orthorhombic Cu₂GeS₂Se [Imm2], zinc incorporated on the copper sublattice (Zn_Cu), 1 in every 10 substituted by vdW-DF2 (remark: doubtful: it includes the strain energy of another functional's geometry) → substitution energy E_sub -0.50 eV
TiMn3Co4 [Im-3m] by PET-OMat-S (machine-learned potential) → transverse acoustic velocity v_T in polycrystalline form 3.502 km/s, Debye temperature derived from elastic moduli 506.4 K